Simulation summary

Formula, Space group, Functional, Average electron effective mass [m_0]
Sc₂S₂Te, "P3̄m1, No. 164", DFT-LDA, 0.79